First-principles data

orthorhombic Si2N2O (Cmc21), Ni atom occupying a Si lattice site (Ni_Si), charge 0, spin 2, about C1 symmetry, nucleus: Si with 1 O at 1.61 Å and 3 N at 1.71 to 1.75 Å, 3.09 Å from the atom with the most spin / PBEsol on HSE06 geometries / Voronoi atomic spin population ρ 0.012 electrons
OH-covered monoclinic HfO2(-111) (2.3 terminal OH nm⁻², 2.3 bridging OH nm⁻²), band of the Si-O stretch of O bonded to Hf and Si (one mode per cell) at the reacting site after the step O-H* + Si(nPr)Cl3 → O-Si(nPr)Cl2* + HCl, lateral cell size 1.3 nm² / rev-vdW-DF2 (remark: not checked against measurements; the product may have lower forms) / per-cell infrared absorption intensity for light polarized normal to the surface 83 km/mol
non-crystalline In-Zn oxide of metal composition In:Zn = 1:3, Zn atom (neighbours O at 1.84, 1.86 and 1.95 Å; nearest metal Zn at 2.91 Å; 2.44 Å from the defect) at interstitial H (charge +1; as a hydroxyl; nearest metals Zn at 2.3 Å, Zn at 2.4 Å, In at 2.6 Å, In at 2.8 Å and In at 2.9 Å) / LAK ΔSCF on r2SCAN geometries (remark: not checked against measurements; a learned potential made the glass; without the cell's charged background, about 0.2 eV higher per unit of positive charge) / Zn 2p core-level binding energy shift relative to the Zn average in the defect-free film 0.76 eV
4H-SiC(000-1) slab whose top C atoms each carry one H, after adsorbing 8.1 H per nm², reaction H(g) → H(surface), lateral cell area of 0.98 nm² / RPBE//r2SCAN+rVV10 (remark: r2SCAN+rVV10 missed its lab check on metals; a rebuilt layer, which a real surface needn't reach; on the hexagonally stacked one of this polytype's two terraces) / mean energy of reaction for building up this coverage from zero -2.06 eV
dimerized Si(100) (2×1) with a monolayer of Cl, one on each dimer atom, surface Cl atom (bonded to Ti of the adsorbate; 0.8 Å below the adsorbate-free surface's top heavy atom) beside reacted Ti(OMe)4 (turned into C4H12ClO4Ti (with Cl from the slab, on Si)), coverage 0.85 × 10¹⁴ cm⁻² / HSE06 ΔSCF on r2SCAN+rVV10 geometries (remark: its lab check passed, but had no case like this; other products may be lower) / Cl 2p3/2 core-level binding energy (CLBE, from the surface's pre-adsorption vacuum level, aligned to one measured peak) 203.58 eV
GaAs, Ga–O complex (Ga_As–O_As), charge 0, spin 1/2, about C1 symmetry, nucleus: Ga with 1 Ga at 2.37 Å and 3 As at 2.46 to 2.48 Å, 2.37 Å from the atom with the most spin / PBEsol on HSE06 geometries (remark: rough, as it's sensitive to the k-mesh; the isotropic part lacks core polarization) / isotropic hyperfine parameter a(⁶⁹Ga) -42.7 MHz / dipolar hyperfine coupling T(⁶⁹Ga) (A∥ = A_iso + 2T) -0.57 MHz
Sb diffusion along the Rh(111)/Ti-terminated TiN(111) coincidence interface, domain-matched at 16:13 surface unit cells, 13.9° twist, TiN carrying strains of -0.4% and -0.4% / GGA-PBEsol (remark: the same calculation in r2SCAN missed its lab check; an idealized interface) / [-101] diffusion activation energy, migration plus any defect formation 3.34 eV / [1-21] diffusion activation energy, migration plus any defect formation 3.34 eV / activation energy in the easiest direction minus the bulk value -0.36 eV / minimum Qgb plus segregation energy, relative to lattice diffusion -0.60 eV
amorphous In-Zn oxide (In:Zn = 1:1), O atom (bonded to 2 In and 2 Zn; 3.84 Å from the defect) at interstitial H (charge +1; as a hydroxyl; nearest metals Zn at 2.3 Å, Zn at 2.3 Å, Zn at 2.6 Å, In at 2.6 Å and In at 2.8 Å) / r²SCAN (remark: such values missed their lab check; a learned potential made the glass) / electric quadrupole coupling constant C_Q of the O-17 nucleus -2.04 MHz / asymmetry ηQ of the quadrupole coupling tensor 0.54
a 6-atom Nb cluster on monolayer MoTe2, lowest form found, unreacted with the surface / rev-vdW-DF2 (remark: the same calculation in r2SCAN+rVV10 missed its lab check; rests on an intact structure that is metastable against reacting with the surface) / energy gain per atom on clustering of isolated adatoms (positive if clustering is favourable) 2.64 eV / E_detach (one atom to an isolated adatom) 3.38 eV / energy to split into supported clusters of 4 and 2 atoms 4.74 eV
GaN (P63mc) with As on 2.78% of the N sites (1.2×10²¹ cm⁻³), periodic array of neutral dopants, at the undoped r2SCAN lattice, no spin-orbit coupling / LAK on r2SCAN geometries (remark: not checked against measurements) / CB velocity ratio (doped/undoped, corrected for zone folding, at the EF expected for 1 e⁻ per dopant) 0.99 / spectral weight of the unfolded conduction band at the hypothetical EF for n = N_dopant 94 % / site-projected CB weight on As (at the filling level for 1 electron/dopant) 0.7 % / projected weight of the undoped conduction band on the atom to be replaced, at the level one electron per dopant would reach 1.7 %
β-Ga2O3, S–vacancy complex (S_O–V_Ga), on the 4-fold O-coordinated Ga site (mean Ga–O 1.84 Å) and the 4-fold Ga-coordinated O site (mean O–Ga 2.01 Å), magnetic moment 1 μB in the +2 charge state and 0 μB in the +1 state, metastable configuration for charges +2 and +1 / HSE (remark: it has rearranged away from the named sites; one charge is never the lowest (negative U); the same atoms are lower as another defect) / (2+/1+) CTL above the VBM 1.66 eV / (2+/1+) CTL below the CBM 2.55 eV
cubic ZnSe (F-43m), sheared along [11-2] on (111), cell otherwise free to relax / r²SCAN / ΔV/V0 at shear strain γ = 42% -5.1 % / ΔV/V0 at shear strain γ = 45.5% -5.9 % / ΔV/V0 at shear strain γ = 49% -6.6 % / ΔV/V0 at shear strain γ = 52.5% -7.5 % / ΔV/V0 at shear strain γ = 56% -8.4 % / ΔV/V0 at shear strain γ = 59.5% -9.4 %
all-amorphous HfO2-on-SiO2 stack, added O atom (bonded to 1 Si at 1.62 Å and 1 Hf at 1.97 Å with an angle of 149°; 0.7 Å into the amorphous SiO2 from the interface) at interstitial O (charge 0; 0.7 Å into the amorphous SiO2 from the interface) in a stack / HSE06 ΔSCF (remark: atoms' shifts narrowly missed their lab check; one small model of the interface; includes a wider rearrangement of the stack; atoms move off their sites; includes this model's interface dipole) / O 1s XPS peak shift toward higher binding energy from the average position inside the amorphous HfO2 before the defect is introduced 0.56 eV
α-cristobalite SiO2(101) with 4.9 single silanols per nm², C atom (in C3H9ClSbSeSi; bonded to 3 H and Si; one of 3 alike) of the adsorbed product of the step O-SbCl2* + Se(SiMe3)2 → O-SbCl(Se(SiMe3))* + SiMe3Cl (earlier: SbCl3 binds at O-H and loses Cl as HCl), coverage 0.61 per nm² / HSE06 ΔSCF on r2SCAN+rVV10 geometries (remark: not checked against measurements; the product may have lower forms; less sure, as electrons probably drifted into a level that the hole pulls down) / core-level C 1s binding-energy shift (relative to C bonded to 3 H and Si in gaseous Se(SiMe3)2) -0.29 eV
gas-phase abstraction TiCpCl3 + GeH3 → TiCpCl2 + GeH3Cl / transition-state theory with Eckart tunneling on ωB97M-V//ωB97X-D3(BJ) (remark: not checked against measurements) / log10 of the bimolecular rate constant in cm³/(molecule·s) at 100 °C (high-pressure limit) -15.5 / log10 of the bimolecular rate constant in cm³/(molecule·s) at 200 °C (high-pressure limit) -15.3 / log10 of the bimolecular rate constant in cm³/(molecule·s) at 300 °C (high-pressure limit) -15.1 / log10 of the bimolecular rate constant in cm³/(molecule·s) at 400 °C (high-pressure limit) -14.9
a free-standing (010) film of 6 cation layers cut from polar orthorhombic (Pca21) ZrO2, polar axis c, 2×1 cell, bare, doped with 1 Ti for Zr per 54 Å² cell, dopants in the outermost cation layer / one-shot HSE06 on r2SCAN+rVV10 orbitals and geometries (remark: the same calculation in r2SCAN+rVV10 missed its lab check) / energy change on moving Ti from the slab centre to this site (negative if favourable) -0.623 eV per Ti
amorphous In-Ga oxide (In:Ga = 2:1), In atom (with a share of the trapped electrons; neighbours O at 2.15, 2.22, 2.23 and 2.55 Å; nearest metal In at 3.05 Å; 1.82 Å from the defect) at an O vacancy with one H 4.3 Å away (charge -1; as H on metal; the missing O was bonded to 2 In and 1 Ga; the metals nearest to the vacant site are In at 1.8 Å, In at 2.0 Å, In at 2.2 Å, In at 2.3 Å and In at 3.8 Å) / LAK ΔSCF on r2SCAN geometries (remark: not checked against measurements; a learned potential made the glass; it may ionize in a larger cell; metals trap two of the electrons, and in HSE06 such forms are almost never as stable as charge +1; without the cell's charged background, about 0.2 eV higher per unit of positive charge) / In 3d core-level binding energy shift relative to the In average in the defect-free film -0.15 eV
monoclinic ZrO2 (P21/c), N on O's site next to Si on Zr's site, charge 0, spin 1/2, on the O site with 4 Zr at a mean 2.21 Å, about C1 symmetry, nucleus: Zr with 6 O at 2.00 to 2.27 Å and 1 N at 2.86 Å, 2.86 Å from the atom with the most spin / DD-PBE0 on HSE06 geometries (remark: this charge is never the stable one; the isotropic part is numerically unsure by about 3 MHz; the isotropic part lacks core polarization) / ⁹¹Zr Fermi contact term A_iso -0.48 MHz
individual Al adatom on W(110) at +1.5% (tensile) in-plane biaxial strain / transition-state theory on r2SCAN+rVV10 (remark: not checked against measurements) / single-path hopping rate in the most favourable direction at 25 °C 240 s⁻¹ / single-path hopping rate in the most favourable direction at 100 °C 29000 s⁻¹ / single-path hopping rate in the most favourable direction at 250 °C 6.5e+06 s⁻¹ / single-path hopping rate in the most favourable direction at 400 °C 1.3e+08 s⁻¹
amorphous In-Ga-Zn-O (In:Ga:Zn = 1:4:1), O atom (neighbours Ga at 1.82 Å (which has 4 O), Zn at 1.87 Å (4 O), Zn at 1.95 Å (4 O)), sample from quench run 6, no defects, structurally rearranged to lower energy, line broadening of 1 eV, absolute energy scale set by the measured peak of ZnO / r2SCAN with half a core hole (remark: not checked against measurements; a learned potential made the glass) / O K-edge peak absorption cross section (single peak) 1.50 Mb
clean (0001)-oriented α-Al2O3 surface, F atom (bonded to C, and to Al of the surface) of intact adsorbed CH3F, coverage 0.73 × 10¹⁴ cm⁻² / HSE06 ΔSCF on r2SCAN+rVV10 geometries (remark: not checked against measurements; less sure, as electrons probably drifted into a level that the hole pulls down) / F 1s binding energy shift relative to F bonded to C in gas-phase CH3F 1.14 eV
Ni(s) formation from Ni(CO)4(g) and 4 O3(g) with 4 CO2(g) and 4 O2(g) as by-products / RPBE//rev-vdW-DF2 (remark: this method missed its lab check, putting depositions too far uphill) / ΔE_elec of reaction -15.51 eV / reaction free energy at 200 °C with each gas at 1 bar -17.02 eV / reaction free energy at 300 °C with each gas at 1 bar -17.36 eV / reaction free energy at 400 °C with each gas at 1 bar -17.69 eV
sphalerite-type ZnS with Cd occupying 41.7% of the cation sublattice, zero stress, one Zn28Cd20S48 special quasirandom structure (SQS) / r2SCAN+rVV10 / ECN(Zn) 4.0 / average bond length of Zn 2.339 Å / ECN(Cd) 4.0 / average bond length of Cd 2.517 Å / ECN(S) 3.9 / average bond length of S 2.397 Å
elementary step CHCHCCHCHCHCCH* + * → CHCCHCHCHCCH* + CH* on Rh(100) / r2SCAN+rVV10//rev-vdW-DF2 (remark: not checked against measurements) / reaction energy at infinite separation of the adsorbed species -0.63 eV
trigonal V2N (P-31m), vacancy-mediated migration of Zn, on the V sublattice, in a pair with one V vacancy / r²SCAN (remark: a structure wasn't relaxed in its final electronic state) / Q_Bader(Zn), lowest-energy state 0.45 e / local magnetic moment on Zn in the most stable configuration 0 μ_B / relaxation volume Ω_rel of the lowest-energy state -1.3 Å^3 / shortest Zn-N distance in the lowest-energy state 2.07 Å / shortest Zn-V distance in the lowest-energy state 2.68 Å
Al2SiO5 in the amorphous state, reaction Si-O + H2 → Si-H + H-O of one molecule with one Si-O bond, at a representative 1.62 Å Si–O bond, with the attacked Si coordinated by 5 O, and the leaving O by 1 Si and 2 Al at 93° and 132° to that bond / r2SCAN+rVV10 (remark: barely checked against measurements; a learned potential made the glass; other bonds change too; probably about 0.2 eV too low, to judge by coupled cluster on molecules; the search is unsure in glasses with a metal; the attacked bond doesn't fully break) / TS energy (relative to the isolated molecule and bare glass) 2.70 eV / activation barrier ΔE‡ referenced to the molecule's most stable precursor state at the bond 2.49 eV
non-crystalline In-Ga oxide of metal composition In:Ga = 1:5, O atom (bonded to 3 In and 1 Ga; to 2 In and 1 Ga without the defect; 3.16 Å from the defect) at an O vacancy holding one H (charge -1; as H on metal; the missing O was bonded to 1 In and 2 Ga; nearest metals Ga at 1.7 Å, In at 1.9 Å, Ga at 2.1 Å, Ga at 3.1 Å and Ga at 3.6 Å) / HSE06 on r2SCAN geometries (remark: such values missed their lab check; a learned potential made the glass; metals trap two of the electrons, and in HSE06 such forms are almost never as stable as charge +1) / electric quadrupole coupling constant C_Q of the O-17 nucleus -3.75 MHz
•N≡Ga3 dangling bond with an added F, near the interface of Si3N4 on polar-face GaN, 1.1 Å inside GaN from interface 2, Si3N4/GaN on the (000-1) N face / HSE (remark: one site in one model; the passivant doesn't stay bonded at the defect; the defect moves or rebonds away from this site; this method missed its lab check) / isotropic 14N hyperfine parameter at the most spin-polarized atom in charge state -1 35.7 MHz
a single W adatom on Cu(100) with Ru in a quarter of its top layer / GGA-PBEsol (remark: the same calculation in r2SCAN+rVV10 missed its lab check on metal adatoms; a lower site may have been missed; the adatom is metastable, as it's lower once it enters or rearranges the surface; the added element's arrangement is assumed) / ΔE_ads from the free atom (negative = exothermic) -6.466 eV
amorphous In-Zn oxide (In:Zn = 1:5), In atom (bonded to 6 O at 2.16 to 2.24 Å), defect-free, quenched sample 3 / HSE06 on r2SCAN geometries (remark: such values missed their lab check, which had only other elements; a learned potential made the glass) / ¹¹⁵In quadrupolar coupling constant C_Q 185 MHz
second transition state (TS2) for breaking the Si-N bond of the Si3N4 model cluster Si(NH2)(OH)2-N(SiH3)2 with H2PO4⁻(aq), 3 further explicit waters, etchant at 1 mol/L, associative path; at this point: H transfer / ωB97M-V/SMD//B3LYP-D4 / Wiberg bond index (WBI) for the Si-N bond to the departing group 0.50 / IAO partial charge of the central Si 1.82 e / IAO charge on the leaving N -1.22 e
H-passivated Si0.5Ge0.5(100)-2×1 surface with one H atom per dimer atom, band of the antisymmetric Si-C stretch of CH3 bonded to Si (mixed with the rock of CH3 bonded to Si; 2 modes per cell) at the reacting site after the step Si-H* + SiMe3(NMe2) → Si-SiMe3* + HNMe2, lateral cell size 1.2 nm² / GGA-PBEsol (remark: one random arrangement of the alloy; the product may have lower forms) / intensity-weighted ⟨ν̃_harm⟩ 671 cm⁻¹